First-principles data

r2SCAN+U gives weberite-type Na$_2$NiCrF$_7$ a computed least direct gap of 4.01 eV.